Simulation summary

LAK on r2SCAN geometries run on InGaZnO₄ (amorphous, quench rate = 3 K/ps), O atom (neighbours Ga at 1.81 Å (which has 3 O), In at 2.15 Å (6 O), In at 2.23 Å (5 O); 2.15 Å from the defect) at an O vacancy (charge +1; the missing O was bonded to 2 In, 1 Ga and 1 Zn; nearest metals Ga at 1.5 Å, Zn at 2.0 Å, In at 2.1 Å, In at 2.6 Å and Zn at 3.3 Å) (remark: a learned potential made the glass; this form is never the stable one in HSE06) finished: net s spin on the atom (in its PAW sphere) = 0.007 electrons, net p spin on the atom (in its PAW sphere) = 0.111 electrons